First-principles data

formula & system & method & remark & Arrhenius activation energy at 400 °C, relative to the adsorbed state [eV] & log10 of the attempt frequency for reaction from the adsorbed state in s⁻¹ at 400 °C & log10 of the first-order rate constant for reaction of the adsorbed species, in s⁻¹, at 400 °C & log10(k_−1/s⁻¹) for the reverse step at 400 °C & Arrhenius activation energy for product desorption into the gas phase at 400 °C [eV] & log10(A$_{des}$ / s⁻¹) for the gaseous product at 400 °C \\
\hline
methylated amorphous SiO2 (a model of SiOCH), with 2.8 Si-CH3 and 1.4 OH per nm² & reaction O-H* + Si2Cl6 → O-Si(SiCl3)Cl2* + HCl at a full inhibitor layer of (dimethylamino)trimethylsilane (bound by SiMe3(NMe2) + H* → SiC3H9* + C2H7N; 0.7 per nm²), 1.45 nm² cell, gas at 10 Pa & transition-state theory on r2SCAN+rVV10 & not checked against measurements; one patch of a glass that a learned potential made; the slab may have a lower form; with estimated vibrations & 1.32 & 11.6 & 1.6 & 2.4 & 0.24 & 14.4 \\